Calculated properties

When monoclinic Al3GaNPAs2 in No. 8 is calculated with r2SCAN, the theoretical direct gap Eg,dir is 0.986 eV.
When antifluorite Mg2Ge in No. 225 is calculated with rSCAN, the theoretical direct gap Eg,dir is 1.665 eV. Experiment gives Mg2Ge (Fm-3m) a smallest direct gap of 1.64 eV (antifluorite, E0 transition at k = 0, tentative assignment, electroreflectance).